DFT results

Crystal	System	Functional	Remark	Fermi contact coupling of 17O at the atom carrying the most spin, charge state 0 [MHz]
interstitial hydrogen near the interface between amorphous SiO2 and amorphous InGaZnO4 in model 2	3.5 Å into the amorphous InGaZnO4 from interface 2, bonded to 1 O at charge +1, bonded to 1 Ga + 1 In at charge -1	hybrid DFT (HSE06)	one site in one model; a charge may be bound only by the small cell; this method missed its lab check	-51.1